DFT results

We ran ωB97X-D3(BJ) on gaseous Ru(acac)2(cod) (name: bis(acetylacetonato)(1,5-cyclooctadiene)ruthenium) and found that its Hirshfeld partial charge on ruthenium is 0.49 e, its Hirshfeld charge on each acetylacetonato ligand is -0.22 e and its Hirshfeld partial charge on the 1,5-cyclooctadiene is -0.07 e.